When the vacancy–magnesium complex (Va_Zn–Mg_Zn) in IGZO in P2/m, No. 10 (Ga and Zn ordered in rows, charge -1, spin 1/2, about C1 symmetry, nucleus: Mg with 5 O at 1.98 to 2.09 Å, part of the defect, 4.02 Å from the atom with the most spin) is calculated with HSE (remark: this charge is never the stable one), the quadrupole coupling eQVzz/h of ²⁵Mg is -4.44 MHz, the field-gradient asymmetry η is 0.38 and the net spin on the atom (in its Voronoi cell) is 0.000 electrons.
When the band of the bend of CH bonded to two C and Hf (the 5th highest in wavenumber of 5 such; 3 modes per cell) at the reacting site before the step O-Hf(C5H5)(NMe2)2* → O-HfH(C5H5)(NMe2)* + MeN=CH2 (earlier: HfCp(NMe2)3 binds at O-H and loses NMe2 as HNMe2) on α-cristobalite SiO2(101) with 4.9 single silanols per nm² (1.6 nm² cell) is calculated with GGA-PBEsol (remark: not checked against measurements), the infrared intensity (per cell, field normal to the surface) is 48 km/mol.
We ran HSE on a boron interstitial defect (B_i) in monoclinic hafnium dioxide (net spin 0 μB at charge +3 and 1 μB at charge +2, in a metastable form at charge +3) (remark: one charge is never the lowest (negative U)) and found that its transition level above valence band (+3/+2) is 4.15 eV and its transition level below conduction band (+3/+2) is 1.57 eV.
When an O atom (bonded to C, and to Ru of the surface) of intact adsorbed acetic acid on clean Ru(0001) (coverage 0.99 per nm²) is calculated with RPBE ΔSCF on r2SCAN+rVV10 geometries (remark: not checked against measurements), the core-level O 1s binding-energy shift (relative to O bonded to C in gaseous AcOH, after adding the adsorbate-free surface's work function) is -1.07 eV.
We ran LAK on r2SCAN geometries on an In atom (neighbours O at 2.11, 2.13, 2.14, 2.14 and 2.25 Å; nearest metal In at 3.18 Å; 2.17 Å from the defect) at an O vacancy (charge +1; the missing O was bonded to 4 In; nearest metals In at 1.9 Å, In at 2.2 Å, In at 2.2 Å, In at 2.7 Å and In at 4.0 Å) in amorphous In2O3 (remark: not checked against measurements; a learned potential made the glass; it may ionize in a larger cell; the isotropic part lacks core polarization; this form is never the stable one in HSE06) and found that its isotropic ¹¹⁵In hyperfine coupling is 120 MHz, its principal ¹¹⁵In hyperfine value (smallest in size) is 110 MHz, its principal ¹¹⁵In hyperfine value (middle in size) is 112 MHz and its principal ¹¹⁵In hyperfine value (largest in size) is 139 MHz.
We ran rev-vdW-DF2 on the band of the Si-H stretch of SiH bonded to three Si (2 modes per cell) at the reacting site before the step Si2H5* → SiH* + SiH4(g) (at two bonded surface atoms (Si-Si2H5 and Si-H)) on otherwise H-covered Si(110) (1.3 nm² cell) and found that its mean length of the stretching bonds is 1.505 Å.
We ran r²SCAN on wurtzite Al0.75Sc0.25N with Y on 8.33% of the cation sites ((0001) film at +1% biaxial strain, one quasi-random Al32Sc12Y4N48 cell, lowest unconstrained path found for polarization reversal in 48 formula units) (remark: not checked against measurements) and found that its switching barrier is 58.2 meV per formula unit.
We ran scalar-relativistic r2SCAN on the Al–Cs pair (neutral atoms, isolated) (lowest electronic state found, spin-unrestricted) and found that its expectation value of S² (0.25 Å apart) is 2.00, its expectation value of S² (0.3 Å apart) is 2.00, its expectation value of S² (0.35 Å apart) is 2.01, its expectation value of S² (0.4 Å apart) is 2.01, its expectation value of S² (0.45 Å apart) is 2.02 and its expectation value of S² (0.5 Å apart) is 6.01.
We ran transition-state theory on HSE06-D3(BJ)//r2SCAN+rVV10 on tetrakis(dimethylamido)hafnium adsorbed on amorphous MoO3 with 4.1 × 10¹⁴ OH/cm² (model of Mo native oxide) (1.46 nm² cell, gas at 10 Pa) (remark: not checked against measurements; an electron probably moves on adsorption; one patch of a glass that a learned potential made) and found that its log10 of the equilibrium fractional coverage by the intact molecule, ignoring reactions (250 °C) is 0.0.